{"formula": "elpasolite Cs₂KGaF₆", "xc": "r2SCAN", "calculated Eg [eV]": 7.3}
{"formula": "Ba2 Ca1 Sb2", "sg": "P3̄m1, #164", "xc": "LDA", "remark": "doubtful: the gap is so narrow that the bands may be crossed or inverted", "calculated Eg [eV]": 0.1}
{"formula": "NbWMoS6", "sg": "P3m1", "xc": "HSE06+D3(BJ)", "calculated Eg [eV]": 0.0}
{"formula": "Al3 Hf4 Ti1", "sg": "Fmmm, #69", "case": "+3% biaxial strain in the (001) plane", "xc": "PBEsol", "calculated Eg [eV]": 0.0}